First-principles data

## Ru₆SiP₃ (P2₁/m, no. 11)
r2SCAN results
Ru–P nearest-neighbor distance: 2.26 angstrom
Ru–Si nearest-neighbor distance: 2.44 angstrom

## Rh₃SmC (Pm3̄m, no. 221)
r2SCAN results
avg. Bader vol. (Sm): 15.6 Å³
avg. Bader vol. (Rh): 16.5 Å³
avg. Bader vol. (C): 7.9 Å³